Computed values

When F interstitial in low-density amorphous InGaZnO4 (5.53 g/cm³) (at a site where it rests at charge -1 as a fluoride ion, with F bonded to Zn at 1.99 Å, In at 2.22 Å, Zn at 2.25 Å, In at 2.52 Å, Fermi level at the conduction band minimum, against ½F2) is calculated with HSE06 (relaxed in HSE06) (remark: a learned potential made the glass; not checked against measurements; one site in one model), the formation energy (charge -1) is -3.34 eV. When SiClCH3 adsorbed on the Ni/Si termination of NiSi(111) is calculated with RPBE//rev-vdW-DF2 (remark: the same calculation in rev-vdW-DF2 missed its lab check), the formation energy (against CH4(g), SiH4(g), HCl(g) and H2(g)) is -0.85 eV. We ran rev-vdW-DF2 on CF3C(O)CC(CF3)O* on Ir(211) (remark: this method missed its lab check) and found that its formation energy (against H2O(g), CH4(g), HF(g) and H2(g)) is 8.19 eV. We ran HSE on F on O's site in amorphous In-Ga oxide (In:Ga = 1:1) (at an O site originally bonded to Ga at 1.90 Å, Ga at 1.92 Å, In at 2.24 Å, Fermi level at the conduction band minimum, against ½F2 and ½O2) (remark: a learned potential made the glass; not checked against measurements; one site in one model; may include the glass's own relaxation) and found that its formation energy (charge +1) is -0.82 eV and its formation energy (charge -1) is 0.56 eV. When molecular O2 at an interstitial site in a-In-Zn-O (In:Zn atomic ratio 1:5) (at a site beside a void where it rests at charge 0 as a triplet O2 molecule, with O bonded to no metal, and O bonded to Zn at 2.34 Å, Fermi level at the conduction band minimum, against O2 gas) is calculated with HISS (remark: a learned potential made the glass; not checked against measurements, and a related check on crystals missed; without dispersion; one site in one model; includes a lasting rearrangement of the glass), the formation energy (charge 0) is 1.20 eV, the formation energy (charge -1) is -0.60 eV and the formation energy (charge -2) is -0.43 eV. We ran HSE on an extra hydrogen atom in an interstitial position near the boundary between HfO2/SiO2 and the (001) face of Si0.5Ge0.5 strained to match silicon (3.0 Å into the amorphous SiO2 from interface 2, the first interface of SiO2 with HfO2, bonded to 1 O at charge +1, bonded to 1 Si at charge -1, Fermi level at the VBM of Si0.5Ge0.5, against H2 molecules) (remark: one site in one model; not checked against measurements) and found that its formation energy (charge -1) is 0.76 eV. We ran HSE on interstitial O in amorphous In-Ga oxide (In:Ga = 3:1) (at a site where it rests at charge 0 as a peroxide ion, with O bonded to In at 2.13 Å, In at 2.32 Å, In at 2.38 Å, and O bonded to In at 2.14 Å, In at 2.15 Å, Fermi level at the conduction band minimum, against ½O2) (remark: a learned potential made the glass; not checked against measurements, and a related check on crystals missed; one site in one model; includes a lasting rearrangement of the glass) and found that its formation energy (charge -2) is -0.51 eV. When amorphous indium zinc oxide (5:1 In:Zn) with one O replaced by N (at an O site originally bonded to In at 2.09 Å, In at 2.14 Å, In at 2.19 Å, Fermi level at the conduction band minimum, against ½N2 and ½O2) is calculated with HISS (remark: a learned potential made the glass; not checked against measurements, and a related check on crystals missed; one site in one model), the formation energy (charge +1) is 4.90 eV and the formation energy (charge -1) is 4.71 eV. We ran HSE06 (relaxed in HSE06) on an interstitial O2 molecule in a-InGaZnO of composition In:Ga:Zn = 2:1:1 (at a site beside a void where it rests at charge 0 as a triplet O2 molecule, with O bonded to no metal, and O bonded to Zn at 2.38 Å, In at 2.63 Å, Fermi level at the conduction band minimum, against O2 gas) (remark: a learned potential made the glass; not checked against measurements, and a related check on crystals missed; without dispersion; one site in one model) and found that its formation energy (charge 0) is 1.28 eV, its formation energy (charge -1) is 0.67 eV and its formation energy (charge -2) is -0.18 eV. When Mo(CO)4 adsorbed on the Mo/N-terminated (001) surface of β-Mo2N is calculated with rev-vdW-DF2 (remark: this method missed its lab check; a bond is so stretched that an adsorbate may be little more than its pieces; a ligand is bound by another atom than usual), the formation energy (against Mo(s), CH4(g), H2O(g) and H2(g)) is 4.80 eV. We ran optB88-vdW//rev-vdW-DF2 on Co(CH2CHCH2)(CO) surface species on a CoSi2(111) slab with silicon termination (remark: the same calculation in rev-vdW-DF2 missed its lab check) and found that its formation energy (against Co(s), CH4(g), H2O(g) and H2(g)) is 3.25 eV. When (CH3)3CNH surface species on an Al3Ta(110) slab with aluminum termination is calculated with RPBE//rev-vdW-DF2 (remark: the same calculation in rev-vdW-DF2 missed its lab check), the formation energy (against CH4(g), NH3(g) and H2(g)) is 2.79 eV.